[r2SCAN+rVV10] a-HfO2 slab with 6.7 surface OH per nm², reaction O-H* + ZrCp(NMe2)3 → O-Zr(C5H5)(NMe2)2* + HNMe2 (ZrCp(NMe2)3 = (cyclopentadienyl)tris(dimethylamido)zirconium) at a full inhibitor layer of (dimethylamino)trimethylsilane (bound by SiMe3(NMe2) + H* → SiC3H9* + C2H7N; 2.5 per nm²), less one molecule per cell,, 1.19 nm² cell (remark: an unconfirmed saddle; one patch of a glass that a learned potential made): Bader charge on the reacting H atom in the transition state = 0.61 e, Bader charge on the reacting Zr atom in the transition state = 2.31 e, Bader charge on the reacting N atom in the transition state = -1.23 e